{"compound": "cubic potassium tin oxide (K2Sn2O3)", "space_group": "I2_13, No. 199", "method": "r2SCAN", "crystal density [g/cm^3]": 4.13, "energy relative to competing phases [meV per atom]": -56, "cohesive energy (E_coh) [eV per atom]": 3.98, "measured": "K2Sn2O3 (rhombohedral, R-3m): density = 3.98 g/cm³"}
{"compound": "tetragonal MgZnGe2As4", "space_group": "I-4, No. 82", "method": "r²SCAN+rVV10", "crystal density [g/cm^3]": 4.75, "energy relative to competing phases [meV per atom]": 19, "cohesive energy (E_coh) [eV per atom]": 3.25}